Calculations on Ba₃TiSn₂O₉ (space group P-3m1) with DFT (r2SCAN) yield a lattice constant a of 5.777 Å, a lattice constant c of 7.077 Å, a density of 6.830 g/cm³, a mean distance to the nearest neighbour of 2.190 Å and a mean distance from Ba to its 12 nearest neighbours of 2.889 Å.
With DFT (r2SCAN), we obtain for half-Heusler TiCoAs (space group F-43m) a formation energy of -0.89 eV per atom.
Calculations on sinoite (Si₂N₂O) (+3% biaxial strain in the (001) plane) with mBEEF yield a computed band gap of 5.45 eV.
Calculations on WGe₂ (space group I4/mmm) with PET-OMAD-S (machine-learned potential) (remark: without LO-TO splitting) yield a highest zone-center phonon frequency of 259 cm⁻¹.
Calculations on BeAg₂TiS₄ (space group I-42m) with WC yield a computed smallest direct gap of 1.207 eV.
With r2SCAN+rVV10, we obtain for NbSnSeTe₃ (space group P3m1) (remark: doubtful: two programs disagree under rVV10) a density of states within about 0.2 eV of the Fermi level of 0.780 states/eV per atom.
With AM05, we obtain for KMg₄Bi₃ (space group P4/mmm) (remark: without LO-TO splitting) a highest zone-center phonon frequency of 257 cm⁻¹.
With MACE-MPA-0 (machine-learned potential), we obtain for WTi₅N₃ (space group P3m1) (remark: without LO-TO splitting) a highest zone-center phonon frequency of 506 cm⁻¹.
With HSE06+D3, we obtain for SnH₄ (space group C2/c) (remark: without LO-TO splitting) a highest zone-center phonon frequency of 1955 cm⁻¹.
With TPSS, we obtain for NbMoRhAl₅ (space group Pmm2) (remark: doubtful: it includes the strain energy of another functional's geometry) a formation energy of -0.41 eV per atom.
Calculations on SrZrO3 (space group R3c) with DFT (PBEsol) yield a mean electronic relative permittivity of 4.651, a long-wavelength refractive index (mean over directions) of 2.157 and a birefringence (extraordinary less ordinary index) of -0.034.
Measurements on Al0.25Ga0.25In0.5P (alloy, F-43m) find a band gap of 2.25 eV (disordered alloy, at direct-indirect crossover composition). Calculations on In2GaAlP4 (space group Amm2) with hybrid DFT (HSE06) yield a computed band gap of 1.98 eV.
With MS0, we obtain for TaVMn₄Ga₂ (space group I4/mmm) (remark: doubtful) a density of states within about 0.4 eV of the Fermi level of 0.391 states/eV per atom, a spin polarisation near the Fermi level of -81.83 % and a largest spin moment on one atom of 1.399 μB.
With DFT (r2SCAN), we obtain for CsNCO (space group R3m) (remark: without LO-TO splitting) a highest zone-center phonon frequency of 2240 cm⁻¹.
With DFT (PBEsol), we obtain for Al₄CO₄ (space group Cmc2₁) (+1% biaxial strain in the (001) plane, other dimensions held) a static dielectric constant of 6.4.
Calculations on PbAgO₂ (space group P4/mmm) with MACE-MPA-0 (machine-learned potential) yield a shear modulus (Hill average) of 32.20 GPa, a Young's modulus (Hill average) of 84.86 GPa, an elastic constant C11 of 194.7 GPa, an elastic constant C12 of 65.79 GPa, an elastic constant C13 of 28.68 GPa and an elastic constant C33 of 106.5 GPa.